{"formula": "In single atom on free-standing 1H-phase MoS2 monolayer with one Nb dopant occupying one Mo site", "xc": "rev-vdW-DF2 on r2SCAN+rVV10 geometries", "remark": "not checked against measurements", "activation energy for penetration of the sheet from the site where it lands [eV]": 8.11}
{"formula": "Al(CH3)2Cl/W(110) (clean surface)", "case": "0.88 intact molecules per nm²", "xc": "rev-vdW-DF2", "remark": "the same calculation in r2SCAN+rVV10 missed its lab check; counts from the monomer, though the vapour can be largely dimers; at best metastable, as a reacted form is lower in r2SCAN+rVV10", "Ead (negative values indicate attraction to the surface) [eV]": -2.07}
{"formula": "gas-phase EI fragmentation pathway SiH(OH)3 + e⁻ → Si(OH)3 + H⁺ + 2e⁻", "xc": "CCSD(T)//ωB97X-D3(BJ)", "remark": "not checked against measurements", "thermochemical reaction threshold ΔE(0 K) [eV]": 17.75}
{"formula": "vacancy-compensated Ca-doped Hf0.5Zr0.5O2 (monoclinic, P21/c) with 3.12% Ca on cation sites and 1.56% vacancies on O sites", "case": "coherent with the (001) plane of the polar phase at +2% biaxial strain, in its own most stable orientation, one SQS supercell (Zr16Hf15CaO63)", "xc": "DFT (LDA)", "remark": "not checked against measurements", "mean static dielectric constant at fixed strain": 18.1, "εzz(0) at fixed strain, z along the film normal, long and twofold axes perpendicular to z": 20.5, "tr(ε∞)/3": 5.05, "smallest principal value of εr^S (static)": 15.3, "intermediate principal static dielectric constant at constant strain": 18.5, "highest principal static relative permittivity at constant strain": 20.5}
{"formula": "β-Si3N4", "sg": "P63/m", "case": "C on Si's site next to interstitial H, charge -3, atom: N with 1 C at 1.53 Å and 2 Si at 1.69 to 1.74 Å, 1.5 Å from the defect", "xc": "DFT-r2SCAN", "ground-state Bader charge of N [e]": -1.93, "defect-induced change in the Bader charge on nitrogen [e]": 0.38}
{"formula": "Si dangling bond (backed by three N) near the interface of SiO2 on Si3N4", "case": "2.0 Å into the amorphous Si3N4 from interface 1, total charge 0, reaction: Si-H → bare Si + H on a nearby anion", "xc": "HSE06 + transition-state theory with a kT/h prefactor", "remark": "one path at one site in one model; not checked against measurements", "base-10 logarithm of the zero-point-corrected forward rate in s⁻¹ at 125 °C": -28.8, "base-10 logarithm of the zero-point-corrected forward rate in s⁻¹ at 400 °C": -11.5}
{"formula": "cubic MgO", "sg": "Fm-3m, no. 225", "case": "Li(Mg) defect, at the chemical-potential limit giving the lowest formation energy, Δμ(Li) = -2.42 eV, Δμ(Mg) = -4.85 eV (elemental references)", "xc": "r2SCAN with HSE06 band edges + a polaron self-interaction correction", "remark": "not checked against measurements", "defect formation energy of the 0 charge state for EF at the valence band edge [eV]": 1.24}
{"formula": "a free-standing (-111) film of 5 cation layers cut from monoclinic (P21/c) HfO2", "case": "bare", "xc": "r2SCAN+rVV10", "remark": "not checked against measurements", "average metal–oxygen bond distance for surface O bonded to 2 cations [Å]": 1.97, "mean net Bader charge of surface O coordinated to 2 metal atoms [e]": -1.21, "average metal–oxygen bond distance for surface O bonded to 3 cations [Å]": 2.13, "mean net Bader charge of surface O coordinated to 3 metal atoms [e]": -1.33, "average metal–oxygen bond distance for surface O bonded to 4 cations [Å]": 2.18, "mean net Bader charge of surface O coordinated to 4 metal atoms [e]": -1.35}
{"formula": "Ag", "sg": "Fm-3m", "case": "F migration by the interstitial mechanism, under 1 bar of F2, as if the solution stayed dilute and no compound formed", "xc": "PBEsol + harmonic transition-state theory on rescaled r2SCAN geometries and vibrations", "remark": "not checked against measurements; beyond the dilute limit, so only a formal value", "log10 permeability in atoms/(m·s) at 100 °C": 22.1, "log10 permeability in atoms/(m·s) at 400 °C": 20.4, "log10 permeability in atoms/(m·s) at 800 °C": 19.7}
{"formula": "the reaction CHCHCHCHC* → CHCHCCHC* + H* on Co(0001)", "xc": "RPBE//rev-vdW-DF2", "forward activation barrier from the adsorbed reactant [eV]": 0.74}
{"formula": "ion-pair production in the gas phase (e + CF3CH2CH3 → C2H5⁺ + CF3⁻ + e)", "case": "parent molecule: 1,1,1-trifluoropropane", "xc": "ωB97M-V//ωB97X-D3(BJ)", "remark": "not checked against measurements", "thermochemical reaction threshold ΔE(0 K) [eV]": 10.53}
{"formula": "tetragonal MoSi2", "sg": "I4/mmm, no. 139", "case": "Ta(Si) defect", "xc": "PBEsol + defect scattering theory", "remark": "not checked against measurements; only the initial slope, as a whole at.% may add far less; may not be converged with the cell's size", "direction-averaged residual resistivity per atomic percent in the dilute limit [μΩ cm per at.%]": 27.7}
{"formula": "aqueous-phase Ge–O bond-breaking reaction between H3PO4 and Ge(OH)3-OH", "case": "associative pathway, 3 additional explicit waters, etchant concentration 1 mol/L", "xc": "ωB97M-V/SMD//B3LYP-D4", "remark": "this method missed its lab check", "gas-phase electronic contribution to ΔG‡ at 25 °C [kJ mol⁻¹]": -118.0, "continuum solvation contribution to the Gibbs energy of activation at 25 °C [kJ mol⁻¹]": 95.8, "zero-point energy contribution to the Gibbs free energy of activation at 25 °C [kJ mol⁻¹]": 1.2, "thermal enthalpy contribution to ΔG‡ at 25 °C [kJ mol⁻¹]": -4.5, "ΔG‡ − ΔH‡ at 25 °C (entropic term, −TΔS‡) [kJ mol⁻¹]": 64.1}
{"formula": "amorphous ternary oxide containing gallium and zinc in a mole ratio of 1 to 5", "case": "Zn atom (bonded to 4 O; 3.25 Å from the defect) at an O vacancy holding one H (charge -1; as H on metal; the missing O was bonded to 1 Ga and 3 Zn; nearest metals Zn at 1.4 Å, Zn at 1.9 Å, Zn at 2.0 Å, Ga at 2.3 Å and Zn at 3.3 Å)", "xc": "DFT-r2SCAN", "remark": "not checked against measurements; a learned potential made the glass; it may ionize in a larger cell; metals trap two of the electrons, and in HSE06 such forms are almost never as stable as charge +1; without the cell's charged background, about 0.2 eV higher per unit of positive charge; with the core hole its sign may differ", "Zn 1s XPS binding energy shift (initial-state approximation) referenced to the mean of all Zn sites in the defect-free film [eV]": -0.32, "initial-state Zn 1s core-level shift (CLS) from the same atom's binding energy in the pristine structure [eV]": -0.02}
{"formula": "amorphous 1:1:2 indium-gallium-zinc oxide", "case": "Ga atom (bonded to 4 O at 1.80 to 1.89 Å), sample 2, generated by quenching, no defect introduced", "xc": "r2SCAN with semicore states", "remark": "such values missed their lab check; a learned potential made the glass", "⁷¹Ga NMR quadrupolar coupling parameter C_Q [MHz]": -14.8}
{"formula": "electron-impact ion-pair formation from gas-phase Pd(PF3)3 yielding Pd(PF3)2⁺ and PF3⁻", "xc": "PBE0-D3(BJ)//ωB97X-D3(BJ)", "remark": "not checked against measurements", "thermochemical reaction threshold ΔE(0 K) [eV]": 9.63}
{"formula": "amorphous 4:1:1 indium-gallium-zinc oxide", "case": "O atom (bonded to 3 In; 3.77 Å from the defect) at interstitial H (charge -1; as H on metal; nearest metals In at 1.9 Å, In at 2.1 Å, In at 2.9 Å, In at 3.0 Å and Zn at 3.4 Å)", "xc": "DFT-r2SCAN", "remark": "such values missed their lab check; a learned potential made the glass; usually not the lowest form at this charge", "¹⁷O quadrupole coupling constant (C_Q) [MHz]": 3.84, "quadrupole asymmetry parameter η": 0.59}
{"formula": "C DB backed by three Si atoms near the interface of SiO2 with the polar faces of 4H-SiC, interface model 2", "case": "1.0 Å inside 4H-SiC from interface 2, SiO2/4H-SiC on the (000-1) C face", "xc": "TASK", "remark": "one site in one model; the same calculation in HSE06 failed its lab check", "effective correlation energy U_eff at charge state 0 [eV]": 1.60}
{"formula": "an O vacancy near the interface of Al2O3 on cation-terminated In0.5Ga0.5As(001)", "case": "0.8 Å into the amorphous Al2O3 from interface 2, the lower cation-terminated (001) face of In0.5Ga0.5As against Al2O3, at a site bonded to 1 Al + 1 Ga + 1 In, Fermi level at the VBM of In0.5Ga0.5As, against O2 molecules", "xc": "DFT-r2SCAN", "remark": "one site in one model; includes a wider rearrangement of the stack; not checked against measurements", "formation energy for a defect charge of +1 [eV]": 4.91, "formation energy for a defect charge of 0 [eV]": 4.48, "formation energy for a defect charge of -1 [eV]": 5.22, "formation energy for a defect charge of -2 [eV]": 5.99}
{"formula": "reaction CN* → C* + N* on Si-terminated CoSi2(111) precovered with 16.1 Si per nm²", "case": "surface cell area 1.12 nm²", "xc": "rev-vdW-DF2", "remark": "the saddle has no imaginary mode on a rigid slab; the surface itself rearranges", "carbon-nitrogen distance in the activated complex (bond being broken) [Å]": 2.05, "q_Bader(ads) at the TS [e]": -3.90, "zero-point energy correction to the forward activation energy [eV]": -0.04}
{"formula": "p(2×2) asymmetric-dimer reconstruction of clean Si(100)", "case": "F atom (in C2F3O2; bonded to C; one of 3 alike) of reacted CF3COOH (split into C2F3O2 (on Si) and H (on Si)), adsorbed at a surface density of 0.85 × 10¹⁴ per cm²", "xc": "HSE06 ΔSCF on r2SCAN+rVV10 geometries", "remark": "other products may be lower", "F 1s binding energy (referenced to the vacuum level of the adsorbate-free surface, calibrated to one measured line) [eV]": 692.48}
{"formula": "alpha-quartz SiO2", "case": "(B(Si)–F(O)) defect complex, charge 0, atom: O with 1 B at 1.37 Å and 1 Si at 1.62 Å, 1.4 Å from the defect", "xc": "r2SCAN ΔSCF", "remark": "such values missed their lab check", "EB(O 1s) − EB(O 1s, perfect crystal) [eV]": -0.07, "O 1s BE shift due to initial-state effects, relative to the perfect lattice [eV]": -0.10, "final-state relaxation contribution to the O 1s BE shift from the perfect-lattice value [eV]": 0.03}
{"formula": "the gas-phase ion-pair formation e⁻ + Y(OH)3 → Y(OH)2⁺ + OH⁻ + e⁻", "xc": "ωB97M-V//ωB97X-D3(BJ)", "remark": "not checked against measurements", "thermochemical reaction threshold ΔE(0 K) [eV]": 9.23}
{"formula": "dissociation step Al(CH3)(a) → Al(a) + CH3(a) on ruthenium (0001)", "xc": "harmonic transition-state theory on rev-vdW-DF2", "remark": "this method missed its lab check on barriers", "decadic logarithm of the forward rate coefficient in s⁻¹ at 200 °C": 3.5, "decadic logarithm of the forward rate coefficient in s⁻¹ at 300 °C": 4.9, "decadic logarithm of the forward rate coefficient in s⁻¹ at 400 °C": 5.9, "base-10 logarithm of the per-site reverse rate constant in s⁻¹ at 300 °C and unit coverages": 7.7}
{"formula": "amorphous InGaZnO4 (cooled at 3 K/ps)", "case": "O atom (bonded to 2 Ga and 2 Zn; 3.70 Å from the defect) at interstitial H (charge +1; as a hydroxyl; nearest metals In at 2.3 Å, Zn at 2.4 Å, Zn at 2.4 Å, Ga at 2.7 Å and In at 2.8 Å)", "xc": "LAK on r2SCAN geometries", "remark": "such values missed their lab check; a learned potential made the glass; includes a lasting rearrangement of the glass", "¹⁷O quadrupole coupling constant (C_Q) [MHz]": 5.77}
{"formula": "CH3C(CH)N* on Al-terminated Al3Ta(110)", "xc": "rev-vdW-DF2", "shortest adsorbate-to-substrate C–Al bond distance [Å]": 2.12, "shortest adsorbate-to-substrate N–Al bond distance [Å]": 1.97, "shortest adsorbate-to-substrate N–Ta bond distance [Å]": 2.27, "r(C–H) within the adsorbate [Å]": 1.10, "largest C-C bond length inside the adsorbate [Å]": 1.51, "r(C–N) within the adsorbate [Å]": 1.38}
{"formula": "the gas-phase reaction Hf(CH3O)(MeCp)2(CH3) → Hf(cyclo[C(CH2)CHCHCHCH])(MeCp)(CH3) + CH3OH", "xc": "PBE0-D3(BJ)", "remark": "the same calculation in ωB97M-V missed its lab check on main-group barriers; the saddle lies below the separated products", "enthalpy barrier at 298 K for one step [kJ mol⁻¹]": 188.2, "entropy of activation at 298 K and 1 bar for a single step [J/(mol K)]": -26}
{"formula": "gaseous GeMe3(NH2)", "case": "name: aminotrimethylgermane", "xc": "ωB97X-D3(BJ)", "Hirshfeld charge on Ge [e]": 0.44, "lowest sum of Hirshfeld atomic charges over one CH3 ligand [e]": -0.10, "most positive Hirshfeld ligand charge q(CH3) [e]": -0.09, "sum of Hirshfeld atomic charges in the amido ligand [e]": -0.16}
{"formula": "Cu(100) (clean surface)", "case": "reaction aniline → C6H6N* + H* (by C-H scission), at a gas pressure of 10 Pa, in a 1.01 nm² simulation cell", "xc": "transition-state theory on rev-vdW-DF2//r2SCAN+rVV10", "remark": "this method missed its lab check on sticking probabilities; assumes that the H is carried off; with estimated vibrations", "base-10 logarithm of the per-site net rate in s⁻¹ at 150 °C, assuming no competing reactions": -4.1, "base-10 logarithm of the per-site net rate in s⁻¹ at 250 °C, assuming no competing reactions": -3.4, "base-10 logarithm of the per-site net rate in s⁻¹ at 350 °C, assuming no competing reactions": -3.0, "base-10 logarithm of the per-site net rate in s⁻¹ at 450 °C, assuming no competing reactions": -2.6}
{"formula": "an isolated pair of neutral Al and Sb atoms", "case": "lowest electronic state found, spin-unrestricted", "xc": "scalar-relativistic r2SCAN", "⟨S²⟩ value at R = 0.6 Å": 2.01, "⟨S²⟩ value at R = 0.7 Å": 0.00, "⟨S²⟩ value at R = 0.8 Å": 0.00, "⟨S²⟩ value at R = 0.9 Å": 0.00, "⟨S²⟩ value at R = 1 Å": 0.00, "⟨S²⟩ value at R = 1.1 Å": 0.00}
{"formula": "Ni3Sn-type La3Al", "case": "at the r2SCAN equilibrium geometry", "xc": "r2SCAN + spin-orbit coupling + Boltzmann transport with a constant mean free path", "remark": "not checked against measurements", "orbital MR (B ⊥ I, Bλ = 100 T nm, three-axis average) [%]": 4.0, "orbital MR (B ⊥ I, Bλ = 1000 T nm, three-axis average) [%]": 70, "relative resistivity change from orbital motion in a longitudinal magnetic field, averaged over three axes at Bℓ = 100 T nm [%]": 1.1, "relative resistivity change from orbital motion in a longitudinal magnetic field, averaged over three axes at Bℓ = 1000 T nm [%]": 17}
{"formula": "dissociative electron capture by gaseous SiClBr to give SiBr + Cl⁻", "xc": "r2SCAN-D4//ωB97X-D3(BJ)", "remark": "not checked against measurements", "thermochemical reaction threshold ΔE(0 K) [eV]": 0.81}